Calculated properties

K₃Tl₂InO₆ (C2/m); PBEsol; min. optical phonon freq. at Γ (imag. as negative): 76.49 cm^-1
wurtzite BeO (P6₃mc); r²SCAN; min. optical phonon freq. at Γ (imag. as negative): 338.3 cm^-1; Tr(κ_L)/3 at 300 K: 353.4 W m⁻¹ K⁻¹; in-plane (⊥ c) lattice thermal conductivity at 300 K: 355.7 W m⁻¹ K⁻¹; c-axis phonon thermal conductivity κ_ph at T = 300 K: 348.9 W m⁻¹ K⁻¹; κ_l,avg (300 K, no isotope scattering): 361.7 W m⁻¹ K⁻¹ [experiment: thermal conductivity = 260 W/(m K) (wurtzite), thermal conductivity = 370 W/(m K) (bromellite, in the basal plane), thermal conductivity = 210 W/(m K) (300 K)]